DFT results

formula	symmetry	system	functional	remark	result
gas-phase reaction Ag(dmamp) → Ag + dmamp	-	dmamp: 1-dimethylamino-2-methyl-2-propoxo	PBE0-D3(BJ)	not checked against measurements	BDE at 298 K 187.0 kJ/mol; entropy of reaction, ΔS<sub>rxn</sub> (T = 298 K, P = 1 bar) 144 J/(mol K)
α-quartz silica	P3<sub>2</sub>21	P replacing O (PO), charge 0, C1 symmetry, atom: the defect's P, with 2 Si as neighbours	RPBE at r²SCAN's lattice	-	Einstein frequency along the stiffest axis (all other atoms fixed) 439 cm^-1
sapphire (aluminum oxide)	-	Ba replacing Al (BaAl), orientationally averaged, 1×10²⁰ cm⁻³ defects in the -1 charge state, Ba displaced from the lattice site on relaxation, without phonon–carrier scattering	r²SCAN + T-matrix and Boltzmann transport	this method missed its lab check on dopants that give free carriers; the defect's scattering is probably a little low	lattice contribution to the thermal conductivity at 200 K 40.0 W m-1 K-1; lattice contribution to the thermal conductivity at 400 K 19.7 W m-1 K-1; lattice contribution to the thermal conductivity at 600 K 13.9 W m-1 K-1
InGaZnO<sub>4</sub> (amorphous, low density, 5.53 g/cm³)	-	Ga atom (bonded to 4 O; 1.80 Å from the defect) at an O vacancy (charge +2; the missing O was bonded to 1 In, 1 Ga and 1 Zn; nearest metals Ga at 1.8 Å, Zn at 1.8 Å, In at 2.2 Å, Zn at 2.8 Å and Zn at 3.3 Å)	LAK on r²SCAN geometries	such values missed their lab check; a learned potential made the glass	⁷¹Ga quadrupolar coupling constant C_Q 12.6 MHz
gas-phase reaction HfCp2Me2 + NH3 → HfCp2Me(NH2) + CH4	-	-	transition-state theory on ωB97M(2)//PBE0-D3(BJ)	not checked against measurements; the barrier from the reactants' complex may be much higher	log10 k<sub>eff</sub> (s⁻¹) per molecule at 100 Pa co-reactant pressure and 200 °C -7.1; log10 k<sub>eff</sub> (s⁻¹) per molecule at 100 Pa co-reactant pressure and 300 °C -5.5; log10 k<sub>eff</sub> (s⁻¹) per molecule at 100 Pa co-reactant pressure and 400 °C -4.4
gaseous Ni(OMe)2	-	name: dimethoxonickel	PBE0-D3(BJ)//ωB97X-D3(BJ)	not checked against measurements; a ground state's spin is unsure	adiabatic ionization potential 8.89 eV
freestanding (011)-oriented HfO<sub>2</sub> thin film 4 cation layers thick, cut from the ferroelectric orthorhombic Pca2_1 phase	-	without surface passivation, polar axis along [001]	one-shot HSE06 on r²SCAN+rVV10 orbitals and geometries	not checked against measurements	energy of the parent bulk crystal relative to the bulk monoclinic (P21/c) phase 71.9 meV per cation
substitutional nitrogen impurity (N_O) in amorphous In-Ga-Zn-O of composition In:Ga:Zn = 10:1:1	-	charge state -1, nitride ion, bond lengths N–Ga 1.83 Å and N–In 2.14, 2.17 and 2.20 Å	r2SCAN	a learned potential made the glass	highest defect-mode frequency in the harmonic, fixed-host approximation 775 cm^-1; net charge on that N (Bader partitioning) -1.57 e
addition MoO<sub>2</sub>Cl<sub>2</sub>(g) + SiH<sub>4</sub>(g) → MoH(O)(SiH<sub>3</sub>O)Cl<sub>2</sub>(g)	-	-	ωB97X-D3(BJ)	-	d(Si–H) of the broken bond in the product 4.11 Å; MBO(Si···H) for the cleaved bond in the product 0.00; length of the newly formed Mo–H bond in the product 1.66 Å; MBO of the newly formed Mo–H bond in the product 0.91; length of the newly formed Si–O bond in the product 1.67 Å; MBO of the newly formed Si–O bond in the product 0.95
silicon carbide (SiC)	P6<sub>3</sub>mc	γ-line for a rigid shift of 1/3[2-1-10] on the (0001) plane, 4H polytype, shuffle plane, cut between adjacent bilayers	LDA on r²SCAN geometries	not checked against measurements	unstable stacking fault energy γ<sub>usf</sub> with relaxation only normal to the slip plane 4001 mJ/m²
reaction Ru(tmm)(CO)* → Ru(tmm)* + CO* on Ru(10-15)	-	tmm: trimethylenemethane	harmonic transition-state theory on optB88-vdW//rev-vdW-DF2	the same calculation in rev-vdW-DF2 missed its lab check on barriers	log₁₀ of the forward rate constant k<sub>f</sub> (s⁻¹) at 200 °C 10.4; log₁₀ of the forward rate constant k<sub>f</sub> (s⁻¹) at 300 °C 10.9; log₁₀ of the forward rate constant k<sub>f</sub> (s⁻¹) at 400 °C 11.2; log10 of the reverse rate coefficient in s⁻¹ per surface site at 300 °C, for unit coverages of the reacting species 11.1
CH<sub>2</sub>CCHCCH<sub>2</sub> on Mo(111)	-	-	optB88-vdW//rev-vdW-DF2	the same calculation in rev-vdW-DF2 missed its lab check	formation energy with CH<sub>4</sub>(g) and H<sub>2</sub>(g) as reference states 3.96 eV
uncovered, distorted (100) face of TaN in its cubic phase	-	C atom (in C4F6; bonded to F and 2 C; one of 2 alike) of reacted octafluorocyclobutane (split into C4F6 (on Ta) and 2 × F (on Ta)), areal coverage of 0.65 per square nanometer	r²SCAN ΔSCF on r²SCAN+rVV10 geometries	its lab check passed, but had no case like this; the thin slab distorts; the surface is metastable, as it has a lower form; the slab is probably too thin, so it may be 0.4 eV off; other products may be lower	C 1s binding energy (referenced to the Fermi level, calibrated to one measured line) 287.87 eV
Si(100)-(2×1), with one H on each dimer atom	-	reaction Si-H* + MoOF4 → Si-F* + MoHOF3, 1.18 nm² cell	r²SCAN+rVV10	this method missed its lab check on barriers	apparent activation energy relative to the separated reactants 0.41 eV
polar orthorhombic (Pca21) HfO<sub>2</sub> with Ti on 12.5% of the cation sites	-	zero external stress, single Hf<sub>28</sub>Ti<sub>4</sub>O<sub>64</sub> SQS cell, concerted ferroelectric switching via tetragonal geometry	r2SCAN	the same calculation in r2SCAN+rVV10 missed its lab check; the tetragonal structure is distorted; real films switch at far lower fields	intrinsic coercive field from the maximum slope of the switching path, forward 11.2 MV/cm; intrinsic E<sub>c</sub> from the steepest slope of the path (backward) 14.1 MV/cm
silyl-transfer reaction Zn(C<sub>2</sub>H<sub>5</sub>)<sub>2</sub> + SiH<sub>4</sub> → Zn(C<sub>2</sub>H<sub>5</sub>)(SiH<sub>3</sub>) + C<sub>2</sub>H<sub>6</sub> in the gas phase	-	-	transition-state theory with Eckart tunneling on ωB97M-V//ωB97X-D3(BJ)	not checked against measurements	log₁₀ of the rate coefficient in cm³ molecule⁻¹ s⁻¹ at 100 °C in the high-pressure limit -36.4; log₁₀ of the rate coefficient in cm³ molecule⁻¹ s⁻¹ at 200 °C in the high-pressure limit -31.6; log₁₀ of the rate coefficient in cm³ molecule⁻¹ s⁻¹ at 300 °C in the high-pressure limit -28.3; log₁₀ of the rate coefficient in cm³ molecule⁻¹ s⁻¹ at 400 °C in the high-pressure limit -25.9
clean W(110) surface	-	MoCl5 adsorbed on a full inhibitor layer of 1,2,4-triazole (bound by triazole → C2H3N3*; 2.7 per nm²), less one molecule per cell,, simulation cell cross-section 1.48 nm²	optB88-vdW//r²SCAN+rVV10	not checked against measurements	molecular E<sub>ads</sub>, negative for exothermic adsorption -6.11 eV
wurtzite BeO	P63mc	Mo on Be's site	DD-RSH-CAM	-	r<sub>min</sub>(Mo–O), charge state q = +4 1.74 Å; off-center distance of the Mo dopant, charge state +4 0.21 Å; r<sub>min</sub>(Mo–O), charge state q = +3 1.74 Å; off-center distance of the Mo dopant, charge state +3 0.28 Å; r<sub>min</sub>(Mo–O), charge state q = +2 1.86 Å; off-center distance of the Mo dopant, charge state +2 0.25 Å
CH<sub>3</sub>C(CH)NC(a) → CH<sub>3</sub>CCH(a) + CN(a), CoSi(100), Co/Si termination	-	-	RPBE//rev-vdW-DF2	-	activation energy (E<sub>a</sub>) relative to the adsorbed reactant state 1.30 eV
gas-phase reaction SiCl(CH3)3 + cyclo[NHSiH2NHSiH2] → Si(CH3)3(cyclo[NSiH2NHSiH2]) + HCl	-	second reactant: a molecular model of a silazane ring of two Si; surface modeled: silicon nitride	PBE0-D3(BJ)//ωB97X-D3(BJ)	not checked against measurements; a structure keeps a stray imaginary mode	298 K reaction enthalpy 28.6 kJ/mol
free-standing (110) slab of monoclinic (P21/c) ZrO<sub>2</sub> with 8 cation layers	-	surface cell: 1 × 2, adsorbates: none	r²SCAN+rVV10	not checked against measurements	mean cation q<sub>Bader</sub> (cation layer 1 from the surface, two-face average) 2.59 e; mean cation q<sub>Bader</sub> (cation layer 2 from the surface, two-face average) 2.65 e; mean cation q<sub>Bader</sub> (cation layer 3 from the surface, two-face average) 2.67 e; mean cation q<sub>Bader</sub> (cation layer 4 from the surface, two-face average) 2.67 e
gas-phase reaction MoO(NH2)4 → MoO(NH2)3 + NH2	-	-	a collision-limit estimate on r²SCAN-D4//PBE0-D3(BJ)	not checked against measurements	upper bound on log10(k∞/s⁻¹) at 200 °C -4.2; upper bound on log10(k∞/s⁻¹) at 300 °C 0.0; upper bound on log10(k∞/s⁻¹) at 400 °C 2.8
carbon (C)	Fd-3m	vacancy–Ge complex (VC–GeC), charge -2, atom: C with 3 C at 1.51 to 1.53 Å and 1 Ge at 2.00 Å, 2.0 Å from the defect	HSE06 ΔSCF on r²SCAN geometries	such values missed their lab check	C 1s binding energy shift with respect to the pristine bulk -3.65 eV
molybdenum phosphide (MoP)	P-6m2	freestanding 1.12-nm-thick (10-10)-oriented thin film, 8-atomic-layer slab with inequivalent surfaces, ordered N overlayer adsorbed on the P-terminated top at a coverage of 9.7 atoms nm⁻², current in the [1-210] direction at 300 K	r2SCAN	not checked against measurements; the adsorbed layer is unstable against desorbing as molecules	Sharvin conductance per unit width with E<sub>F</sub> shifted by -0.2 eV 9.27 G₀/nm; Sharvin conductance per unit width with E<sub>F</sub> shifted by -0.1 eV 9.11 G₀/nm; Sharvin conductance per unit width with E<sub>F</sub> shifted by +0.1 eV 7.97 G₀/nm; Sharvin conductance per unit width with E<sub>F</sub> shifted by +0.2 eV 7.83 G₀/nm